the (0001) rhombohedral AuBi6Pd3Sb2 surface (#148) (film thickness 7.9 Å) was studied in DFT-HSE06 (remark: doubtful: the cells may differ in a second way, such as a distortion that only some of them made, so their differences needn't come from the stated change), where its E_vac − E_F equals 4.06 eV. Within HLE17, the (100) surface of ThPt2 (I4/mmm) (8.3 Å film) is found to have an E_vac − E_F of 4.23 eV. the (11-20) hexagonal Al3Rh surface (#194) (film thickness 8.5 Å) was studied in DFT-PBEsol, where its E_vac − E_F equals 4.54 eV. Within DFT-PBEsol, the (110) tetragonal CoPdTi2 surface (#123) (film thickness 4.0 Å) is found to have an E_vac − E_F of 4.12 eV. Within HSEsol, a (110)-cut slab of RuTa5W4 (thickness of about 9 Å, with substitution of the outermost Ru by Ni) is found to have an E_vac − E_F of 4.93 eV. Within DFT-PBEsol, the (010) surface of ScSbTe (Pnma) (4.0 Å film) is found to have an E_vac − E_F of 4.56 eV. Within SG4, the (001) tetragonal Ag4BaZn4 surface (#87) (film thickness 9.1 Å) is found to have an E_vac − E_F of 4.11 eV. the (101) tetragonal AgTi2 surface (#139) (film thickness 14.1 Å) was studied in DFT-r2SCAN, where its E_vac − E_F equals 3.36 eV. Within DFT-r2SCAN, the (100) tetragonal CoGe2RuY surface (#119) (film thickness 6.1 Å) is found to have an E_vac − E_F of 4.33 eV. Within DFT-PBEsol, the (100) surface of Mg4Ag3 (I4/mmm) (8.3 Å film) is found to have an E_vac − E_F of 3.77 eV. the (10-10) trigonal Ag3InMg2 surface (#164) (film thickness 16.2 Å) was studied in vdW-DF3-opt1, where its E_vac − E_F equals 3.91 eV. the (110) tetragonal Ir4Pt5 surface (#139) (film thickness 11.7 Å) was studied in r²SCAN+SOC, where its E_vac − E_F equals 5.64 eV. the (110) tetragonal C5HfTa3W surface (#107) (film thickness 4.5 Å) was studied in DFT-r2SCAN, where its E_vac − E_F equals 3.31 eV. the (100) tetragonal Ni2Sb2Sr surface (#129) (film thickness 6.7 Å) was studied in DFT (LDA), where its E_vac − E_F equals 3.71 eV. Within DFT (LDA), the (11-20) rhombohedral CuRh3 surface (#166) (film thickness 4.0 Å) is found to have an E_vac − E_F of 4.53 eV. A (110)-cut slab of Au5CuSn4 (thickness of about 12 Å, with substitution of the outermost Sn by In) was studied in vdW-DF2, where its E_vac − E_F equals 4.66 eV. Within DFT-PBEsol, the (100) tetragonal Cr2O6Re surface (#136) (film thickness 9.0 Å) is found to have an E_vac − E_F of 5.33 eV. Within DFT-HSE06, the (110) tetragonal InRu2Ta surface (#123) (film thickness 4.5 Å) is found to have an E_vac − E_F of 4.53 eV. A (110)-cut slab of TiV2 (thickness of about 9 Å, with substitution of the outermost Ti by Zr) was studied in MS-PBEl, where its E_vac − E_F equals 4.12 eV. Within DFT (LDA), a (010)-cut slab of TiSi (titanium monosilicide) (thickness of about 8 Å, with substitution of the outermost Ti by Hf) is found to have an E_vac − E_F of 3.81 eV. Within HSEsol, the (0001) surface of Cu3Si (P63/mmc) (4.1 Å film) is found to have an E_vac − E_F of 4.74 eV. Within r²SCAN+D3(BJ)-ATM, the (101) tetragonal Ag4Sc5Zn surface (#123) (film thickness 6.6 Å) is found to have an E_vac − E_F of 3.38 eV. the (100) tetragonal Ga2IrTi5 surface (#139) (film thickness 4.5 Å) was studied in MS1, where its E_vac − E_F equals 4.51 eV. Within DFT-r2SCAN, a (010)-cut slab of CrPt5 (film thickness ~12 Å) is found to have an E_vac − E_F of 5.44 eV.